Computed values

## monoclinic (P21/c) Hf0.5Zr0.5O2 with Sr on 3.12% of the cation sites and compensating vacancies on 1.56% of the O sites, clamped to the polar phase's (111) plane at 0% biaxial strain, in its own lowest orientation, one quasi-random Zr16Hf15SrO63 cell
r2SCAN+rVV10 results
remark: the monoclinic phase is strongly distorted
effective coordination number of strontium: 6.2
average bond length l$_{av}$ of Sr: 2.424 angstrom
effective coordination number of hafnium: 6.1
average bond length l$_{av}$ of Hf: 2.109 angstrom
effective coordination number of zirconium: 6.1
average bond length l$_{av}$ of Zr: 2.129 angstrom

## antipolar o-ZrO$_2$ (Pbca) with 3.12% Sr cation substitution compensated by 1.56% vacancies on the O sublattice, coherent with the (001) plane of the polar phase at +3% biaxial strain, in its own most stable orientation, one SQS supercell (Zr$_{31}$SrO$_{63}$)
r2SCAN+rVV10 results
effective coordination number of strontium: 6.3
average bond length l$_{av}$ of Sr: 2.497 angstrom
effective coordination number of zirconium: 6.6
average bond length l$_{av}$ of Zr: 2.162 angstrom
effective coordination number of oxygen: 3.3
average bond length l$_{av}$ of O: 2.161 angstrom

## P21/c monoclinic phase of Hf$_{0.5}$Zr$_{0.5}$O$_2$ with Sr dopants at 6.25% of cation sites and charge-neutralizing O vacancies at 3.12% of sites, coherent with the (001) plane of the polar phase at -2% biaxial strain, in its own most stable orientation, one SQS supercell (Hf$_{15}$Zr$_{15}$Sr$_2$O$_{62}$)
r2SCAN+rVV10 results
effective coordination number of strontium: 5.3
average bond length l$_{av}$ of Sr: 2.403 angstrom
effective coordination number of hafnium: 6.5
average bond length l$_{av}$ of Hf: 2.105 angstrom
effective coordination number of zirconium: 6.4
average bond length l$_{av}$ of Zr: 2.117 angstrom

## P21/c monoclinic phase of ZrO$_2$ with Sr dopants at 6.25% of cation sites and charge-neutralizing O vacancies at 3.12% of sites, coherent with the (001) plane of the polar phase at 0% biaxial strain, in its own most stable orientation, one SQS supercell (Zr$_{30}$Sr$_2$O$_{62}$)
r2SCAN+rVV10 results
effective coordination number of strontium: 5.7
average bond length l$_{av}$ of Sr: 2.392 angstrom
effective coordination number of zirconium: 6.5
average bond length l$_{av}$ of Zr: 2.135 angstrom
effective coordination number of oxygen: 3.3
average bond length l$_{av}$ of O: 2.140 angstrom

## P21/c monoclinic phase of HfO$_2$ with Sr dopants at 3.12% of cation sites and charge-neutralizing O vacancies at 1.56% of sites, coherent with the (001) plane of the polar phase at -1% biaxial strain, in its own most stable orientation, one SQS supercell (Hf$_{31}$SrO$_{63}$)
r2SCAN+rVV10 results
effective coordination number of strontium: 5.5
average bond length l$_{av}$ of Sr: 2.384 angstrom
effective coordination number of hafnium: 6.6
average bond length l$_{av}$ of Hf: 2.114 angstrom
effective coordination number of oxygen: 3.4
average bond length l$_{av}$ of O: 2.116 angstrom

## Ba-substituted perovskite SrTiO$_3$ (3 Ba on Sr sites per 4 formula units), lowest arrangement found, (001) film at +2% biaxial strain, space group Pmm2
r2SCAN+rVV10 results
remark: not checked against measurements; for one orientation of the dopants
Sr effective coordination number: 11.4
Δr$_{max}$(Sr) from the ideal site: 0.18 angstrom
mean distance between titanium and its coordinating neighbours: 1.938 angstrom
shortest Ti–X bond (X = any bonded atom): 1.851 angstrom
Ti effective coordination number: 5
Δr$_{max}$(Ti) from the ideal site: 0.22 angstrom